Computed values

| Crystal | System | Functional | Remark | Result |
|---|---|---|---|---|
| hydroxylated α-Al2O3(0001), with 15.3 bridging OH per nm² | reaction O-H* + Ni(acac)2 → O-Ni(acac)* + Hacac (first ligand exchange), 1.37 nm² cell | r2SCAN+rVV10 | - | ZPE contribution to the saddle-point energy relative to the separated reactants -0.06 eV; zero-point vibrational contribution to the energy of reaction, from isolated reactants to isolated products -0.04 eV |
| amorphous Si2N2O with 1.7 NH2, 3.4 OH and 3.4 NH per nm² | etch step (*N)(*O)2Si(NH2) + HF(g) + NH3(g) → (*O)2SiF(NH2) + *NH + NH3(g) (HF breaking the Si-N back bond, with NH3 as the proton's relay), at the Si that starts bonded to O at 1.63, O at 1.64, N at 1.71 and N at 1.72 Å, whose 1.72 Å bond breaks, 1.18 nm² cell | r2SCAN+rVV10 | one patch of a glass that a learned potential made; one site of one small amorphous model; the surface is metastable, as it has a lower form | vibrational zero-point correction to the saddle-point energy relative to the infinitely separated reactants 0.13 eV |
| hydroxylated monoclinic HfO₂(1̄11) with 2.3×10¹⁴ cm⁻² terminal and 2.3×10¹⁴ cm⁻² bridging OH groups | reaction W(CO)6 → W(CO)5* + CO (neutral ligand's displacement), periodic surface cell, 1.31 nm² | r2SCAN+rVV10 | - | ZPE contribution to the saddle-point energy relative to the separated reactants -0.01 eV; zero-point vibrational contribution to the energy of reaction, from isolated reactants to isolated products -0.06 eV |
| F-terminated Ge(110) with one F per top-layer Ge atom | etch step (*Ge)GeF3 + Br(g) → *Ge• + GeBrF3(g) (Br• breaking the last Ge-Ge back bond; once the site has reacted with 2 F2), 1.36 nm^2 surface supercell | r2SCAN+rVV10 | without the halogen atom's spin-orbit coupling | change in zero-point energy from the separated reactants to the transition state -0.01 eV; ZPE correction to the adsorption energy before reaction 0 eV |